Computed values

[RPBE] O vacancy in the vicinity of the a-InGaZnO4/a-HfO2 interface, 6.7 Å into the amorphous InGaZnO4 from interface 2, total charge 0, reaction: the O vacancy + H2 → 2 H on its cations (remark: one path at one site in one model; may include a change elsewhere in the stack; the reactants have a lower arrangement; not checked against measurements): forward barrier = 0.64 eV
[DFT-PBEsol] Pca2₁ HfO2 with 6.25% Mg on cation sites, compensated by vacancies on 3.12% of O sites, no applied stress, one quasirandom Hf30Mg2O62 supercell, lowest-energy route found for polarity inversion of 32 f.u., path unconstrained (remark: not checked against measurements): switching barrier = 35.7 meV per formula unit
[DFT-HSE06] 4H-SiC, selenium atom occupying a carbon lattice site, ground-state structure at each charge state q (remark: not checked against measurements): change in formation energy at a hydrostatic volume change of -1.5% (charge +2, Fermi level at the valence band top) = 286 meV, change in formation energy at a hydrostatic volume change of +1.5% (charge +2, Fermi level at the valence band top) = -279 meV, change in formation energy at -2% biaxial strain in the (001) plane (charge +2, Fermi level at the valence band top) = 880 meV, change in formation energy at +2% biaxial strain in the (001) plane (charge +2, Fermi level at the valence band top) = -492 meV, change in formation energy at -1% strain under uniaxial stress along [100] in the most favourable orientation (charge +2, Fermi level at the valence band top) = 274 meV, change in formation energy at +1% strain under uniaxial stress along [100] in the most favourable orientation (charge +2, Fermi level at the valence band top) = -65 meV
[transition-state theory on ωB97M-V//r2SCAN+rVV10] a-SiO2 (4.1 OH/nm²), bis(cyclopentadienyl)dimethylhafnium adsorbed on a full inhibitor layer of butylphosphonic acid (bound by BuPO3H2 + OH* → PC4H10O3* + H2O; 3.4 per nm²), 1.45 nm² surface unit cell (remark: not checked against measurements; one patch of a glass that a learned potential made; the slab has a lower form; with estimated vibrations): Arrhenius activation energy of molecular desorption (250 °C) = 0.76 eV, log10 of the rate constant of molecular desorption in s⁻¹ (150 °C) = 8.7, log10 of the rate constant of molecular desorption in s⁻¹ (250 °C) = 10.5, log10 of the rate constant of molecular desorption in s⁻¹ (350 °C) = 11.6